DFT results

## amorphous GaZnO_x (Ga/Zn = 5/1), nearest metal to an H on metal at an O vacancy holding two H (charge 0)
LAK on r²SCAN geometries results
remark: such values missed their lab check; a learned potential made the glass; some sites include a lasting rearrangement of the glass
mean ⁷¹Ga NQCC magnitude C_Q, averaged over the 6 sites bonded to 4 O and 1 H: 19.3 MHz

## amorphous InGaZnO4 (cooled at 270 K/ps), metal atom (of those within 4 Å) whose 1s level changes most at interstitial H (charge +1)
HSE06 on r²SCAN geometries results
remark: such values missed their lab check; a learned potential made the glass; some sites include a lasting rearrangement of the glass
absolute ⁷¹Ga C_Q (mean of 14 sites where that metal is Ga): 17.2 MHz
minimum absolute ⁷¹Ga quadrupolar coupling constant C_Q among 14 sites where that atom is Ga: 6.6 MHz
largest absolute ⁷¹Ga NQCC (C_Q) across 14 sites where that atom is Ga: 29.3 MHz
standard deviation (1σ) of the magnitude of the ⁷¹Ga quadrupolar coupling constant C_Q over 14 sites where that atom is Ga: 7.0 MHz
mean magnitude of the ⁷¹Ga quadrupole coupling constant C_Q over the 10 sites bonded to 4 O: 17.2 MHz
mean magnitude of the ⁷¹Ga quadrupole coupling constant C_Q over the 4 sites bonded to 5 O: 17.3 MHz